DFT results

| Formula | Space group | System | Method | Remark | Work function φ [eV] | measured |
|---|---|---|---|---|---|---|
| zirconium silicon telluride | P4/nmm | (100) slab, thickness t = 9.2 Å | HSE06 | - | 4.42 | - |
| Hf5NbC6 | C2/m | (010) surface, 14.7 Å film | r²SCAN | - | 3.32 | - |
| copper(II) oxide | P42/mmc | (101) slab, thickness t = 10.2 Å | PBE | - | 5.46 | CuO (tenorite, C2/c): work function = 5.3 eV |
| W2MoSi6 | C222 | (001) slab, thickness t = 6.6 Å | HSE03 | - | 4.37 | - |
| ε-tricopper antimonide | - | (100) slab, thickness t = 8.6 Å | PBE+D4 | - | 4.33 | - |
| Ti3Pb | - | (0001) surface slab, approx. thickness 10 Å, Sn instead of the outermost Pb | r²SCAN | doubtful | 4.21 | - |
| Pt3Se4Te2 | C2/m | (100) slab, thickness t = 13.4 Å | PBEsol | - | 5.27 | - |
| CuAu-type NaBi | - | (110) slab, thickness t = 9.6 Å | PBEsol | - | 3.10 | - |